Calculated properties

We ran scalar-relativistic Hartree-Fock on an isolated neutral Se–Br atom pair (unrestricted formalism, lowest electronic state obtained) (remark: unlike r2SCAN's) and found that its N_α − N_β at R = 0.7 Å is 3.
We ran scalar-relativistic r2SCAN on an isolated pair of neutral Cr and Ge atoms (lowest electronic state found, spin-unrestricted) and found that its N_α − N_β at R = 1.2 Å is 4, its N_α − N_β at R = 1.3 Å is 4, its N_α − N_β at R = 1.4 Å is 4 and its N_α − N_β at R = 1.5 Å is 4.